Computed values

trigonal TaSi₃C₄ (space group P3m1, trigonal), +3% axial strain along [112̄0] at fixed cross-section
functional: r²SCAN
mean distance to the nearest neighbour: 1.935 Å
shortest distance from Si to its first shell of neighbours: 1.898 Å
longest distance from Si to its first shell of neighbours: 1.946 Å

hexagonal TaNbN₂ (space group P6̄, hexagonal), biaxially strained by -2.4% in the (0001) plane
functional: GGA-PBE
lattice constant a: 5.110 Å
lattice constant c: 5.911 Å
density: 11.25 g/cm³
mean distance to the nearest neighbour: 2.068 Å
shortest distance from Ta to its first shell of neighbours: 2.148 Å
longest distance from Ta to its first shell of neighbours: 2.155 Å

tetragonal WSO₆ (space group P4mm, tetragonal)
functional: r²SCAN
remark: doubtful
electron effective mass: 0.57 m_e

rhombohedral Li₂TaNbO₆ (space group R3, rhombohedral), uniaxial strain ε = -2% along [0001]
functional: GLLB-SC
remark: doubtful
hole mass (harmonic mean over directions): 2.882 m_e